Simulation summary

With r2SCAN meta-GGA, we obtain for Y$_2$Au$_4$Zn$_3$In (space group P$\bar{4}$m2) a volume of 20.1 A^3/atom. With r2SCAN meta-GGA, we obtain for RhPd$_3$Sn$_4$ (space group Pm) a volume of 19.1 A^3/atom. With r2SCAN meta-GGA, we obtain for Hf$_4$InAlC$_2$ (space group P$\bar{6}$m2) a volume of 17.1 A^3/atom. Calculations on Ca$_6$InGa (space group I4/mmm) with r2SCAN meta-GGA yield a volume of 34.6 A^3/atom. With r2SCAN meta-GGA, we obtain for Sc7Sn3N2 (space group Cmmm) a volume of 18.6 A^3/atom. Calculations on Fe$_3$AlSi$_2$ (space group P4/mmm) with r2SCAN meta-GGA yield a volume of 10.5 A^3/atom. Calculations on LaZr2Sn (space group Cmcm) with r2SCAN meta-GGA yield a volume of 28.0 A^3/atom. With r2SCAN meta-GGA, we obtain for Ag2ZrF6 (space group C2/c) a volume of 13.1 A^3/atom. Calculations on Hf$_3$CoAl$_3$Ge$_2$ (space group P$\bar{6}$2m) with r2SCAN meta-GGA yield a volume of 16.5 A^3/atom. Calculations on YCuGa (space group P$\bar{6}$m2) with r2SCAN meta-GGA yield a volume of 19.2 A^3/atom. With r2SCAN meta-GGA, we obtain for EuFeOSe (space group Cmc2$_1$) a volume of 20.0 A^3/atom. With r2SCAN meta-GGA, we obtain for Ni2FeAl (space group I4/mmm) a volume of 11.6 A^3/atom.